reaction BCl$_2$(NSi$_2$H$_6$)(g) → BCl(NSi$_2$H$_6$)(g) + Cl(g); CCSD(T)//ωB97X-D3(BJ) (remark: not checked against measurements); BDE(0 K): 5.10 eV